DFT results

Ir; BLYP; bulk modulus 298 GPa; vs measured: bulk modulus 355 GPa (fcc)
In$_{4}$AsSb$_{3}$ (P-4m2); PET-MAD-S 1.6 (machine-learned potential); bulk modulus 46 GPa